Calculated properties

RPBE//rev-vdW-DF2 predicts that additional H adatom on Ru(0001) already carrying 10.1 H atoms/nm² (1.59 nm² cell) (remark: the same calculation in rev-vdW-DF2 missed its lab check on clean surfaces; the search may have missed a lower arrangement of the layer; the clean surface's cell may differ in width) has a ΔΔE_ads vs. clean surface (positive = weaker binding) of 0.09 eV.